Calculated properties

Q: What does PET-OMAD-S (machine-learned potential) give for LaNi2Ge2 in I4/mmm?
A: The frequency of the lowest Γ-point optical mode (negative values denote imaginary frequencies) is 58.51 cm-1.

Task: estimate the PET-MAD-S 1.6 (machine-learned potential) result for ZrSn2 in I4/mcm (remark: doubtful).
Answer: frequency of the lowest Γ-point optical mode (negative values denote imaginary frequencies) 102.7 cm-1

Q: What does r2SCAN give for AuBrRb₂ in #225 (at the lattice parameters of Cs₂AuBr)?
A: The frequency of the lowest Γ-point optical mode (negative values denote imaginary frequencies) is 42.29 cm-1.

Task: estimate the GFN1-xTB (tight binding) result for BGa₂InP₄ in #160.
Answer: frequency of the lowest Γ-point optical mode (negative values denote imaginary frequencies) 43.79 cm-1

Task: estimate the SevenNet-l3i5+D3(BJ) (machine-learned potential) result for F₆Ge₄S in #146 (at p = 1.5 GPa).
Answer: frequency of the lowest Γ-point optical mode (negative values denote imaginary frequencies) 72.52 cm-1

Q: What does r2SCAN give for brookite TiO2 in Pbca?
A: The frequency of the lowest Γ-point optical mode (negative values denote imaginary frequencies) is 123.9 cm-1.

Task: estimate the HSE06 result for I₆RhTlZn in #149.
Answer: frequency of the lowest Γ-point optical mode (negative values denote imaginary frequencies) 20.26 cm-1

Q: What does SevenNet-l3i5 (machine-learned potential) give for Hf₂MoRu in #123?
A: The frequency of the lowest Γ-point optical mode (negative values denote imaginary frequencies) is 76.62 cm-1.

Task: estimate the PET-OMat-S (machine-learned potential) result for zinc-blende BeTe (under uniaxial strain of -0.75% in the [110] direction).
Answer: frequency of the lowest Γ-point optical mode (negative values denote imaginary frequencies) 459.2 cm-1, mean phonon thermal conductivity κ_ph at a temperature of 300 K 80.23 W m⁻¹ K⁻¹ and average lattice thermal conductivity of the isotopically pure crystal at room temperature 160.9 W m⁻¹ K⁻¹

Task: estimate the HSE06 result for CuO in P42/mmc.
Answer: frequency of the lowest Γ-point optical mode (negative values denote imaginary frequencies) 177.2 cm-1

Q: What does r2SCAN give for Ta4AgPd5 in Cmmm?
A: The frequency of the lowest Γ-point optical mode (negative values denote imaginary frequencies) is 72.32 cm-1.

Q: What does MACE-MPA-0 (machine-learned potential) give for Al₂CuIr in #225?
A: The frequency of the lowest Γ-point optical mode (negative values denote imaginary frequencies) is 93.87 cm-1.

Q: What does EAM (force field) give for Heusler AlCo₂Ti in #225 (under uniaxial strain of +1% in the [110] direction)?
A: The frequency of the lowest Γ-point optical mode (negative values denote imaginary frequencies) is 169.6 cm-1.

Task: estimate the rVV10 result for STeV in #187.
Answer: frequency of the lowest Γ-point optical mode (negative values denote imaginary frequencies) 28.09 cm-1

Task: estimate the r2SCAN result for Ca₂Ni₂Zn in #71 (biaxially strained by +1.6% in the (100) plane).
Answer: frequency of the lowest Γ-point optical mode (negative values denote imaginary frequencies) 94.70 cm-1

Q: What does PBEsol give for Cu₃GeN in #221?
A: The frequency of the lowest Γ-point optical mode (negative values denote imaginary frequencies) is -74.45 cm-1.

Q: What does PBEsol give for Cu₈NiPt in #83 (biaxially strained by +0.8% in the (001) plane)?
A: The frequency of the lowest Γ-point optical mode (negative values denote imaginary frequencies) is 113.7 cm-1.

Task: estimate the Stillinger-Weber (force field) result for ordered Cd₀.₈Zn₀.₂Se₀.₂Te₀.₈ in #119 (-2.25% (001) biaxial strain, out-of-plane dimension fixed).
Answer: frequency of the lowest Γ-point optical mode (negative values denote imaginary frequencies) 41.37 cm-1

Q: What does r2SCAN+D3(BJ) give for S₂Se₂WZr in #156 (at the lattice parameters of WVS₂Se₂)?
A: The frequency of the lowest Γ-point optical mode (negative values denote imaginary frequencies) is 26.88 cm-1.

Q: What does PBEsol give for NiPZn in #139?
A: The frequency of the lowest Γ-point optical mode (negative values denote imaginary frequencies) is 113.2 cm-1, the ρ_ab (phonon-limited, 300 K) is 9.628 uOhm cm, the phonon resistivity ρ_ph parallel to c at room temperature is 28.70 uOhm cm, the λ_e-ph is 0.209 and the average distance an electron travels between collisions at room temperature is 13.43 nm.

Q: What does PBEsol give for Mg2ZrLi in P4/mmm?
A: The frequency of the lowest Γ-point optical mode (negative values denote imaginary frequencies) is 156.3 cm-1.

Q: What does HSE06 give for AuInTe₄ in #12?
A: The frequency of the lowest Γ-point optical mode (negative values denote imaginary frequencies) is 36.98 cm-1.

Task: estimate the HSE06 result for Co₂Ta₃W in #42 (biaxially strained by +1.5% in the (001) plane).
Answer: frequency of the lowest Γ-point optical mode (negative values denote imaginary frequencies) 81.96 cm-1

Q: What does HSE06 give for Ta2WCu in Fm-3m?
A: The frequency of the lowest Γ-point optical mode (negative values denote imaginary frequencies) is 132.0 cm-1.